Within HSE06, a Bi-on-Te substitution in KHgTlTe (F-43m) (1 of 8 replaced) (remark: doubtful: the k-mesh, or the interpolation on it, may be too coarse) is found to have a computed widest gap near the Fermi level of 0.794 eV.

A neutral Ge vacancy (site 2 of 2) in YGe2TaO8 (I-4m2) (36 atoms/cell) was studied in GW (G₀W₀@r²SCAN), where its computed widest gap near the Fermi level equals 4.156 eV and its computed gap between filled and empty levels equals 4.156 eV.